{"formula": "ordered Ta0.5Nb0.5C", "sg": "Pmmn", "xc": "GAM", "density of states N(E) averaged over approximately EF ± 0.2 eV [states/eV per atom]": 0.325}
{"formula": "NbW3 intermetallic", "sg": "Immm", "case": "at 8 GPa", "xc": "hybrid DFT (HSE06)", "density of states N(E) averaged over approximately EF ± 0.2 eV [states/eV per atom]": 0.297, "average Fermi velocity [10⁵ m/s]": 9.317}
{"formula": "PtRh4Ti5 intermetallic", "sg": "P4/mmm", "xc": "optB88-vdW", "density of states N(E) averaged over approximately EF ± 0.2 eV [states/eV per atom]": 1.226}
{"formula": "PdAuAgIn", "sg": "I-4m2", "xc": "r2SCAN+SOC", "density of states N(E) averaged over approximately EF ± 0.2 eV [states/eV per atom]": 0.359, "average Fermi velocity [10⁵ m/s]": 9.996}
{"formula": "Mg2Sc", "sg": "Fd-3m", "xc": "PBEsol+SOC", "density of states N(E) averaged over approximately EF ± 0.2 eV [states/eV per atom]": 1.237}
{"formula": "NiIn2 intermetallic", "sg": "Fm-3m", "xc": "DFT (r2SCAN)", "density of states N(E) averaged over approximately EF ± 0.2 eV [states/eV per atom]": 0.428, "average Fermi velocity [10⁵ m/s]": 10.07}
{"formula": "CuPt4 intermetallic", "sg": "I4/m", "case": "-1.6% biaxial strain in the (001) plane", "xc": "hybrid DFT (HSE06)", "density of states N(E) averaged over approximately EF ± 0.2 eV [states/eV per atom]": 0.763, "elastic strain energy [meV/atom]": 3.564, "average in-plane stress (tensile positive) [GPa]": -1.596}
{"formula": "Sn2NbTe2 (tin niobium telluride)", "sg": "I4/mmm", "xc": "DFT (LDA)", "density of states N(E) averaged over approximately EF ± 0.2 eV [states/eV per atom]": 0.579}
{"formula": "In2NAs", "sg": "Pmc21", "xc": "r2SCAN-L", "density of states N(E) averaged over approximately EF ± 0.2 eV [states/eV per atom]": 0.058}
{"formula": "YNi2Al intermetallic", "sg": "P63/mmc", "xc": "DFT (PBEsol)", "density of states N(E) averaged over approximately EF ± 0.2 eV [states/eV per atom]": 0.565, "VRH shear modulus G [GPa]": 46.90, "Young's modulus (Voigt–Reuss–Hill average) [GPa]": 121.5, "elastic constant C11 [GPa]": 198.7, "elastic constant C12 [GPa]": 89.07, "elastic constant C13 [GPa]": 57.45}
{"formula": "L12 Ni3Sn", "case": "-0.8% uniaxial strain along [001]", "xc": "r2SCAN+SOC", "density of states N(E) averaged over approximately EF ± 0.2 eV [states/eV per atom]": 0.664, "average Fermi velocity [10⁵ m/s]": 1.493, "elastic strain energy [meV/atom]": 0.432, "uniaxial stress (tension positive) [GPa]": -1.391}
{"formula": "Hf2PdSi2", "sg": "Immm", "case": "at 3 GPa", "xc": "HSEsol", "density of states N(E) averaged over approximately EF ± 0.2 eV [states/eV per atom]": 0.389}